DFT results

Compound; Space group; Case; measured; Theory; Remark; Result
NaAlSe2; C2; -; -; LDA; -; calculated smallest direct gap 2.572 eV
CaZrCl6; Fm-3m; -; -; DD-r2SCANH; -; calculated smallest direct gap 6.592 eV
cinnabar (mercuric sulfide); P3_221; +2.25% shear, axes [0001] and [1-100]; unstrained HgS (P3121): band gap 2.0 eV (red form); HSE06+D3; -; "calculated smallest direct gap 2.590 eV; energy relative to the unstrained cell 0.585 meV/atom; shear stress 0.333 GPa"
I2Br; C2; uniaxial strain ε = +3% along [010]; -; HSE06+D3; doubtful: it relaxed to a cell whose proportions differ from the given one's by over 8%; "calculated smallest direct gap 2.588 eV; energy relative to the unstrained cell 0.075 meV/atom; uniaxial stress, positive in tension 0.080 GPa"